Calculated properties

Ni<sub>2</sub>GaGe<sub>2</sub>(100) (space group Pmmn), t<sub>film</sub> = 8.0 Å by HSE06 hybrid DFT -> computed bandgap 0.0 eV
PdAu<sub>2</sub>Sn<sub>6</sub>(100) (space group C2/m), t<sub>film</sub> = 15.1 Å by HSE12s -> computed bandgap 0.0 eV